Computed values

Co(iPr-dad)2 adsorbed on Co/Si-terminated CoSi(100) precovered with 3.8 I per nm² (1.56 nm² cell, iPr-dad: 1,4-diisopropyl-1,4-diazabutadiene) was studied in RPBE//rev-vdW-DF2 (remark: the same calculation in rev-vdW-DF2 missed its lab check on clean surfaces; the search may have missed a lower arrangement of the layer; it binds differently on the clean surface), where its adsorption energy difference from the bare surface (positive if weaker) equals -0.08 eV.